[r2SCAN+rVV10] RbKPdS6 (C2/m): E_f = -0.63 eV/atom
[r2SCAN+D4] cubic PCl5 (P-43m): crystal density = 1.93 g/cc, E_hull (compound itself excluded from the hull) = 25 meV per atom [measured: PCl5 (P4/n): density 2.11 g/cm³ (293 K)]